Simulation summary

compound	space group	case	method	result
monoclinic Ca3SnGe5P6	Cm, No. 8	-	rev-vdW-DF2	DOS within ~0.4 eV of E_F 0.107 states/eV per atom; ΔE_mix vs. R-3m CaGe2P2 and R-3m CaSn2P2 5.081 meV/atom
tetragonal Ti2Pt9In	P4/mmm, No. 123	neutral platinum vacancy (site 4 of 4), supercell size: 24 atoms	r2SCAN	mean outward displacement of first-shell atoms from the defect site -0.041 Å; largest displacement of a host atom 0.193 Å